Task: estimate the r2SCAN result for CaHf(SO4)3 (R3c).
Answer: bulk modulus 74 GPa